DFT results

Q: What does r2SCAN give for vacancy-mediated migration of Sc in tetragonal copper dialuminide (I4/mcm) (on Al's site, paired with a vacancy of Al)?
A: The scandium Bader net charge in the minimum-energy state is 1.48 e, the μ(Sc) in the lowest-energy state is 0 μB, the relaxation volume Ω_rel of the lowest-energy state is -4.8 Å3, the shortest Sc-Al distance in the lowest-energy state is 2.86 Å and the shortest Sc-Cu distance in the lowest-energy state is 3.18 Å.